DFT results

perovskite SrTiO3 with 3 Ba for Sr in 4 formula units, lowest arrangement found, (110) film at +2% biaxial strain, space group Pm, pseudocubic axes a ≤ b, single domain at 0 K and fixed strain by r²SCAN+rVV10 with PBEsol's Born charges and ε∞ (remark: this method missed its lab check; for one orientation of the dopants; the cell is polar, so this may be a frozen ferroelectric's response; omits the quantum motion that keeps real SrTiO3 non-polar) => mean static permittivity 44.3, static permittivity normal to the film 53.3, static permittivity along a 48.8, static permittivity along b 48.8, static permittivity along c 35.3
monoclinic (P21/c) ZrO2 with Se on 6.25% of the anion sites, Zr32O60Se4 supercell, zero stress by HSE06 hybrid DFT => mean static permittivity (at fixed strain) 23.4, lowest principal static permittivity (at fixed strain) 19.0, middle principal static permittivity (at fixed strain) 25.3, highest principal static permittivity (at fixed strain) 25.7
SrO/BaO superlattice (rock salt, (111) orientation), 1/1 cation-layer stacking, stress-free R-3m structure, a_pc ≤ b_pc ≤ c_pc, monodomain, fixed strain, T = 0 K by DFT (PBEsol) (remark: not checked against measurements) => mean static permittivity 36.1, static permittivity normal to the layers 34.7, static permittivity along a 36.1, static permittivity along b 36.1, static permittivity along c 36.1
HfO2 (T phase, P42/nmc symmetry), pinned to the (101) surface mesh of the polar phase at +2% biaxial strain, own lowest-energy film orientation by r²SCAN+rVV10 (remark: this method missed its lab check; the tetragonal cell is distorted, and is tetragonal only on average) => mean static permittivity (at fixed strain) 35.1, static permittivity normal to the film (at fixed strain, with its fourfold axis at about 45° to the film's normal) 29.8, lowest principal static permittivity (at fixed strain) 17.9, middle principal static permittivity (at fixed strain) 40.4, highest principal static permittivity (at fixed strain) 46.9
rutile modification of TiO2, monodomain I-4 phase under (001) epitaxial strain of +3%, referred to ideal rutile axes a ≤ b, fixed-strain response at 0 K by r²SCAN+rVV10 with PBEsol's Born charges and ε∞ (remark: this method missed its lab check; undoped rutile TiO2 comes out much too soft) => mean static permittivity 140, static permittivity normal to the film 198, static permittivity along a 112, static permittivity along b 112, static permittivity along c 198
rutile-structured TiO2 with 2 lanthanum substituted for titanium and 1 missing oxygen atom per 8 formula units, pseudomorphic (101) film on MoO2, lowest-energy arrangement identified, space group P1, parent rutile axes, single-domain constant-strain response at 0 K by r²SCAN+rVV10 with PBEsol's Born charges and ε∞ (remark: this method missed its lab check; the rutile cell is probably only metastable; the rutile cell is partly reconstructed; for one orientation of the dopants; undoped rutile TiO2 comes out much too soft) => mean static permittivity 23.2, static permittivity normal to the film 30.6, static permittivity along a 21.5, static permittivity along b 20.3, static permittivity along c 27.6
tetragonal (P42/nmc) ZrO2 with Zn on 3.12% of the cation sites and compensating vacancies on 1.56% of the O sites, clamped to the polar phase's (111) plane at +2% biaxial strain, in its own lowest orientation, one quasi-random Zr31ZnO63 cell by DFT (PBEsol) (remark: the same calculation in r2SCAN+rVV10 missed its lab check; the tetragonal cell is distorted, and is tetragonal only on average) => mean static permittivity (at fixed strain) 36.7, static permittivity normal to the film (at fixed strain, with its fourfold axis at about 55° to the film's normal) 30.6, lowest principal static permittivity (at fixed strain) 21.9, middle principal static permittivity (at fixed strain) 38.2, highest principal static permittivity (at fixed strain) 49.9
polar Pca2₁ phase of ZrO2 with 3.12 cat.% Nb and N on 1.56% of anion sites, zero stress, one Zr31NbO63N special quasirandom structure (SQS) by DFT-LDA => mean static permittivity (at fixed strain) 25.1, static permittivity along the long axis a (at fixed strain) 21.5, static permittivity along b (at fixed strain) 27.4, static permittivity along the polar axis c (at fixed strain) 26.3